First-principles data

| crystal | symmetry | system | theory | remark | result |
|---|---|---|---|---|---|
| Li4NiFe3(PO4)4 | Pm | - | r²SCAN+U, with HSE06's ε∞ | - | static dielectric constant ε_0 8.0 |
| TbSbO4 | P-1 | - | r2SCAN | - | κ_ph,a (300 K, r2SCAN BTE) 6.03 W/(m·K); κ_L along b at room temperature (r2SCAN, phonon BTE) 5.94 W/(m·K); c-axis κ_lat at room temperature from first-principles Boltzmann transport (r²SCAN) 4.00 W/(m·K); thermal-conductivity-weighted median phonon mean free path at room temperature from r2SCAN BTE calculations 50.4 nm; r2SCAN-BTE orientationally averaged lattice thermal conductivity at room temperature in the isotopically pure limit 5.38 W/(m·K); relative weight of four-phonon processes in the scattering of heat-conducting phonons at room temperature (r2SCAN Boltzmann transport) 6.3 % |
| Na2FeAlSi4O12 | C2 | (22-1)-oriented surface | r²SCAN+U | - | surface energy per unit area 1.29 J/m^2 |
| ZrS2 | P-3m1 | (0001)-oriented surface | r²SCAN+rVV10 | - | surface energy per unit area 0.16 J/m^2 |
| Hf3Ir | I-42m | - | r2SCAN | - | enthalpy of formation -0.58 eV per atom |
| RhPt3Bi8 | P2/m | - | r²SCAN+rVV10 | - | volume per atom 26.0 A^3/atom |
| Y2GaP | Cmcm | (010)-oriented surface | r2SCAN | - | surface energy per unit area 0.87 J/m^2 |
| LaS5 | Cmcm | (023) surface | r²SCAN+D4 | - | work function φ 5.61 eV |
| AgAlTe2 | I-42d | temperature: 600, bands: hse06, carriers: electrons, doping: 19 | phonons at Γ and the response to a field (r²SCAN+rVV10) | - | DC dielectric constant specified in the AMSET settings 9.4; effective polar optical phonon energy 29 meV |
| ErAl3Ge3 | R-3 | - | HSE06 | - | volume per atom 21.6 A^3/atom |
| PdSc2O4 | I4/mmm | - | r²SCAN, with independent particles | - | optical constant k of the film at 193 nm 1.43; 193 nm refractive index (RI) of the film 2.32; thickness for OD 3 at 193 nm 73 nm |
| Zr2Ni2Pd | P4/mbm | - | r2SCAN | - | compression modulus 161 GPa |
| RbAlSi3O8 | P-1 | (100) surface | r2SCAN | - | surface energy per unit area 1.06 J/m^2 |
| Ti6ON | P-31c | (10-11)-oriented surface | r2SCAN | - | surface energy per unit area 2.43 J/m^2 |
| Ta5Al3C | P63/mcm | - | r2SCAN | - | net magnetic moment μ 0.00 Bohr magnetons per atom |
| Tl2Ge2O7 | Fd-3m | - | r²SCAN+rVV10 | - | enthalpy of formation -1.44 eV per atom |
| RaHo2PdO5 | P4/mbm | - | r2SCAN | - | enthalpy of formation -2.94 eV per atom |
| RbPrO2 | R-3m | - | r2SCAN | - | enthalpy of formation -2.77 eV per atom |
| ferroelectric LiNbO3 | R3c | temperature: 300, grain: 50, mass of: Li, mass: 1.0 | Boltzmann equation in r²SCAN, with Li's mass set to 1 | - | average lattice thermal conductivity at room temperature (BTE, r2SCAN) with the atomic mass of one element changed 7.93 W/(m·K); maximum directional κ_L at room temperature from the r2SCAN phonon Boltzmann transport equation with one element's mass modified 8.66 W/(m·K); minimum over directions of the lattice thermal conductivity κ_l at room temperature from r2SCAN Boltzmann transport with mass substitution on one element 7.56 W/(m·K); ratio of maximum to minimum directional lattice thermal conductivity at room temperature from the Boltzmann transport equation with r2SCAN and an altered atomic mass for one element 1.15; orientationally averaged lattice thermal conductivity κ_l at room temperature with monoisotopic elements and mass substitution on one species (Peierls–Boltzmann equation, r2SCAN) 7.93 W/(m·K); mean phonon Γ/ω at room temperature (r2SCAN BTE, atomic mass of one species altered) 2.72 % |
| Zr4Re2N | Fd-3m | - | r2SCAN | - | spin polarization P of the electric current (P < 0 for minority spin) 0.00 %; smallest principal plasma frequency 2.25 eV; largest principal value of the plasma frequency tensor 2.25 eV; ρλ 24.1 10⁻¹⁶ Ω m²; best-axis ρλ product 24.1 10⁻¹⁶ Ω m²; (ρλ)_max (worst axis) 24.1 10⁻¹⁶ Ω m² |
| Sr2MnTiO5 | Ima2 | - | r²SCAN+U, with HSE06's ε∞ | - | maximum zone-center phonon frequency with LO-TO splitting 777 1/cm; refractive index for light polarised along the slowest principal axis 2.12 |
| GeO | P212121 | - | G₀W₀@r²SCAN, with spin-orbit coupling where it matters, averaged at 300 K, over all directions | - | average electron effective mass m_e* from G0W0 0.611 mₑ |
| NaCaTiTaO6 | Pc | - | r2SCAN | - | net magnetic moment μ 0.00 Bohr magnetons per atom |
| CuZnGaSe3 | C2221 | - | r²SCAN+rVV10 | - | compression modulus 71 GPa |
| CuPdSbS3 | P212121 | - | HSE06 | - | calculated energy gap 1.27 eV |
| Sc2InS | P63/mmc | spin-orbit: if heavy | phonons alone in r²SCAN, at 300 K | - | r2SCAN electron-phonon resistivity at room temperature, SOC-corrected where applicable 36.53 μΩ-cm; electron mean free path λ at room temperature (r2SCAN, with any SOC correction) 5.5 nm |
| AuCrO4 | P-1 | temperature: 300, mass of: Au, mass: 63.5 | Boltzmann equation in r²SCAN+U, with Au's mass set to 63.5 | without scattering by spins | lattice thermal conductivity along the b axis at room temperature (BTE, r2SCAN+U) with the atomic mass of one element modified 12.37 W/(m·K); κ_L along c at room temperature (r2SCAN+U BTE, modified mass for one element) 10.86 W/(m·K) |
| Ni2V2O7 | P21/c | - | r²SCAN+DMFT at 600 K with no U on the anions | - | photon energy at which an insulator's DMFT absorption coefficient reaches 5 μm⁻¹ 2.9 eV; DMFT solar absorptance of an insulating film 200 nm thick 8 %; optical absorption coefficient α at λ = 633 nm (DMFT) 0.0 per μm; reflectivity at 633 nm (DMFT) 17 %; energy gap of the paramagnetic state in the DFT+DMFT calculation of optical properties 2.8 eV |
| AuGeTe | Pmn21 | - | r²SCAN+rVV10 | - | ħω_p,a 5.02 eV; b-axis plasma frequency 1.40 eV; plasma energy along the c direction 3.76 eV; largest principal value of the plasma frequency tensor 5.02 eV |
| Li4PbMnO6 | C2 | - | r²SCAN+U | - | thermal-conductivity-weighted median phonon mean free path Λ_50 at room temperature (Boltzmann transport, r2SCAN with Hubbard U) 20.7 nm; Γ_4ph/Γ_total of heat-carrying phonons at room temperature (r2SCAN+U, BTE) 14.9 % |
| beta-FeMoO4 | - | - | r²SCAN+U+rVV10 | - | maximum on-site magnetic moment 3.45 μ_B; μ_0M_s 0.00 T; FM stabilisation energy against the most favourable competing order -1 meV per magnetic atom |
| Cd3MnTe4 | I-42m | temperature: 300 | PBEsol | without scattering by spins | phonon thermal conductivity κ_ph in the best heat-conducting direction at room temperature (Boltzmann transport, PBEsol functional) 4.38 W/(m·K); average lattice thermal conductivity of the isotopically pure crystal at room temperature (BTE, PBEsol) 4.34 W/(m·K); κ_L along a at room temperature (PBEsol, phonon BTE) 4.38 W/(m·K); b-axis lattice thermal conductivity κ_lat at room temperature (PBEsol, phonon BTE) 4.38 W/(m·K); lattice thermal conductivity κ_l parallel to c at room temperature from Boltzmann transport calculations with the PBEsol functional 4.15 W/(m·K) |